gaseous RuCp, name: (cyclopentadienyl)ruthenium by ωB97M-V//ωB97X-D3(BJ) -> energy change of the cation on relaxation from the neutral geometry -0.09 eV
gaseous GaOI, name: iodooxogallium by ωB97M-V//ωB97X-D3(BJ) -> energy change of the cation on relaxation from the neutral geometry -0.23 eV, energy change of the anion on relaxation from the neutral geometry -1.06 eV
gaseous SeCl(SMe), name: chloro(methanethiolato)selenium by ωB97M-V//ωB97X-D3(BJ) -> energy change of the cation on relaxation from the neutral geometry -0.44 eV, energy change of the anion on relaxation from the neutral geometry -1.31 eV
gaseous B(SiH3), name: (silyl)boron by ωB97M-V//ωB97X-D3(BJ) (remark: a structure keeps a stray imaginary mode) -> energy change of the cation on relaxation from the neutral geometry -0.25 eV, energy change of the anion on relaxation from the neutral geometry -0.16 eV
gaseous ZnEt(NH2), name: amido(ethyl)zinc by ωB97M-V//ωB97X-D3(BJ) -> energy change of the cation on relaxation from the neutral geometry -0.28 eV
gaseous Bi(NH2)3, name: triamidobismuth by ωB97M-V//ωB97X-D3(BJ) -> energy change of the cation on relaxation from the neutral geometry -0.38 eV
gaseous RhS2, name: rhodium disulfide by ωB97M-V//ωB97X-D3(BJ) (remark: a ground state's spin is unsure; a species has a lower, rearranged form; spin-contaminated; lacks the spin-orbit correction) -> ΔE_relax (cation, neutral geometry → rearranged cation geometry) -2.22 eV, energy change of the anion on relaxation from the neutral geometry -0.26 eV
gaseous CHBr3, name: tribromomethane by ωB97M-V//ωB97X-D3(BJ) -> ΔE_relax (cation, neutral geometry → rearranged cation geometry) -0.30 eV
gaseous P(O)H, name: hydridooxophosphorus by ωB97M-V//ωB97X-D3(BJ) -> energy change of the cation on relaxation from the neutral geometry -0.01 eV, energy change of the anion on relaxation from the neutral geometry -0.10 eV
gaseous GeH2(AsH3), name: (arsine)dihydridogermanium by ωB97M-V//ωB97X-D3(BJ) -> energy change of the cation on relaxation from the neutral geometry -0.69 eV
gaseous TaHF3, name: trifluorohydridotantalum by ωB97M-V//ωB97X-D3(BJ) -> energy change of the cation on relaxation from the neutral geometry -0.88 eV, energy change of the anion on relaxation from the neutral geometry -0.74 eV
gaseous ZrCp(NH2), name: amido(cyclopentadienyl)zirconium by ωB97M-V//ωB97X-D3(BJ) -> energy change of the cation on relaxation from the neutral geometry -0.05 eV
gaseous NbO2Cl, name: chlorodioxoniobium by ωB97M-V//ωB97X-D3(BJ) -> energy change of the cation on relaxation from the neutral geometry -0.40 eV, energy change of the anion on relaxation from the neutral geometry -0.17 eV
gaseous Sn(nBu)Cl3, name: butyltrichlorotin by ωB97M-V//ωB97X-D3(BJ) -> energy change of the cation on relaxation from the neutral geometry -0.78 eV, energy change of the anion on relaxation from the neutral geometry -1.50 eV
gaseous ZnMe(hfac), name: (hexafluoroacetylacetonato)(methyl)zinc by ωB97M-V//ωB97X-D3(BJ) -> energy change of the cation on relaxation from the neutral geometry -0.47 eV, energy change of the anion on relaxation from the neutral geometry -0.44 eV
gaseous AlH2(iPr), name: dihydrido(isopropyl)aluminium by ωB97M-V//ωB97X-D3(BJ) -> energy change of the cation on relaxation from the neutral geometry -0.95 eV